Computed values

[DFT-r2SCAN] tetragonal TiSnO3 (I4/m, No. 87): calculated density = 4.95 g cm⁻³, decomposition energy (negative if stable) = 51 meV per atom, cohesive energy per atom = 5.80 eV atom⁻¹
[r²SCAN+rVV10] tetragonal Ga2GeSe (P-4m2, No. 115): calculated density = 5.15 g cm⁻³, decomposition energy (negative if stable) = 17 meV per atom, cohesive energy per atom = 3.53 eV atom⁻¹